* C6H6N4O2 [P-1, No. 2], +1% biaxial strain in the (100) plane: r2SCAN+D3(BJ) maximum first-shell bond length around nitrogen 1.338 Å, lattice strain perpendicular to the (100) planes -0.649 %